First-principles data

Task: estimate the DD-r²SCAN result for V<sub>Si</sub>-P<sub>C</sub> in 4H-silicon carbide (P6<sub>3</sub>mc, No. 186) (hexagonal (h) C site and quasicubic (k) Si site, spin moment 1 μB (q = -2) and 0 μB (q = -3), metastable at q = -3) (remark: the same atoms are lower as another defect; such values missed their lab check).
Answer: lattice relaxation energy in charge state -2, starting from the relaxed structure of charge state -3 0.32 eV, Huang–Rhys factor on the q = -2 potential energy surface, starting from the q = -3 structure 6.5, effective vibrational energy ħΩ of the charge -2 state along the -2/-3 configuration coordinate 40 meV, lattice relaxation energy in charge state -3, starting from the relaxed structure of charge state -2 0.35 eV, Huang–Rhys factor on the q = -3 potential energy surface, starting from the q = -2 structure 6.7 and effective vibrational energy ħΩ of the charge -3 state along the -2/-3 configuration coordinate 44 meV

Q: What does hybrid DFT (HSE06) give for Zn on Si's site in α-quartz SiO2 (P3221) (net spin 2 μB at charge +2 and 1 μB at charge +1) (remark: it has rearranged away from the named sites; the same atoms are lower as another defect; the spin is unsure; from an extrapolated curve; such values missed their lab check)?
A: The lattice relaxation energy in charge state +2, starting from the relaxed structure of charge state +1 is 1.38 eV and the Huang–Rhys factor on the q = +2 potential energy surface, starting from the q = +1 structure is 50.

Q: What does DD-r²SCAN give for F<sub>O</sub> in monoclinic hafnium dioxide (on O bonded to 3 Hf at 2.08 Å on average, magnetization 1 μB per cell at charge 0 and 0 μB per cell at charge -1) (remark: a lower electronic state was found; such values missed their lab check)?
A: The lattice relaxation energy in charge state 0, starting from the relaxed structure of charge state -1 is 0.85 eV, the Huang–Rhys factor on the q = 0 potential energy surface, starting from the q = -1 structure is 23, the effective vibrational energy ħΩ of the charge 0 state along the 0/-1 configuration coordinate is 28 meV, the lattice relaxation energy in charge state -1, starting from the relaxed structure of charge state 0 is 0.62 eV, the Huang–Rhys factor on the q = -1 potential energy surface, starting from the q = 0 structure is 16 and the effective vibrational energy ħΩ of the charge -1 state along the 0/-1 configuration coordinate is 27 meV.

Q: What does DD-r²SCAN give for Si on N's site in beta-Si3N4 (P63/m) (on the N site with 3 Si neighbours at a mean 1.74 Å, net spin 1 μB at charge 0 and 0 μB at charge -1, in a metastable form at charge 0) (remark: one charge is never the lowest (negative U); such values missed their lab check)?
A: The lattice relaxation energy in charge state 0, starting from the relaxed structure of charge state -1 is 1.05 eV, the Huang–Rhys factor on the q = 0 potential energy surface, starting from the q = -1 structure is 35, the effective vibrational energy ħΩ of the charge 0 state along the 0/-1 configuration coordinate is 25 meV, the lattice relaxation energy in charge state -1, starting from the relaxed structure of charge state 0 is 1.16 eV, the Huang–Rhys factor on the q = -1 potential energy surface, starting from the q = 0 structure is 35 and the effective vibrational energy ħΩ of the charge -1 state along the 0/-1 configuration coordinate is 28 meV.